With LDA (VWN), we obtain for SmIr$_2$Sn$_2$ (space group I4/mmm, no. 139) a calculated band gap of 0.00 eV. With PET-OMat-S (machine-learned potential), we obtain for YScSe$_2$ (space group P4/mmm, no. 123) an E$_{form}$ of -1.65 eV atom⁻¹.